Computed values

Compound  Symmetry  Functional  Result
In1 Rh1 Sn1 Sr1  R3m, #160  r²SCAN  unscreened plasma energy of free electrons 4.65 eV; least unscreened plasma energy over polarisations 3.93 eV; lowest plasmon 11.61 eV; plasmonic quality −ε1/ε2 at 633 nm 0.33; sunlight absorbed by an opaque piece 45 %; daylight through a 10 nm film 38 %
Ca2AcNbN4  Pmn21  r2SCAN + spin-orbit coupling  r2SCAN gap with the coupling 2.37 eV